{"formula": "InAl7As5Sb3", "sg": "R3m", "xc": "r²SCAN", "cell volume per atom [Å3/atom]": 26}